First-principles data

Q: What does optB86b-vdW+SOC give for Si-site Mo in CdI2-type silicon disulfide (site fraction 1/9)?
A: The total magnetic moment per cell is 1.999 μ_B, the largest atomic spin magnetic moment is 1.378 μ_B and the maximum on-site orbital magnetic moment (absolute value) is 0.017 μ_B.

Task: estimate the DFT (r2SCAN) result for a (110)-oriented slab of intermetallic RhPt2Al3 (approximately 8 Å thick, with Ru on the outermost Al sites).
Answer: calculated VBM–CBM gap 0.00 eV

Q: What does GAM give for FeCoNi6 (space group Fm-3m)?
A: The mean density of states in a window of roughly ±0.4 eV centred on E_F is 1.157 states/eV per atom, the spin polarisation in the vicinity of the Fermi level is -76.39 % and the largest atomic spin magnetic moment is 3.123 μ_B.

Q: What does DFT (r2SCAN) give for a neutral vacant Ir site (site 1 of 3) in intermetallic YIr3 (space group C2/m, No. 12) (Y-rich case, periodic cell with 36 atoms)?
A: The formation energy is 1.03 eV.

Task: estimate the HSE12s result for Ga-site Pb in intermetallic TiRhPdGa (space group I-4m2, No. 119) (site fraction 1/8).
Answer: mean density of states in a window of roughly ±0.4 eV centred on E_F 0.427 states/eV per atom

Task: estimate the DFT (r2SCAN) result for the (001) surface of LaRhSi (space group P213) (6.3 Å film).
Answer: mean density of states in a window of roughly ±0.2 eV centred on E_F 0.582 states/eV per atom

Task: estimate the HISS+SOC result for the (001) facet of strontium tin fluoride SrSnF6 (space group Fm-3m, No. 225) (17.5 Å thick film).
Answer: calculated VBM–CBM gap 8.62 eV

Task: estimate the r²SCAN+SOC result for Si-site Ga (next to 6 Co, 1 Mo and 6 Si) in molybdenum cobalt silicide MoCo3Si4 (space group R3, No. 146) (site fraction 1/16).
Answer: mean density of states in a window of roughly ±0.4 eV centred on E_F 0.706 states/eV per atom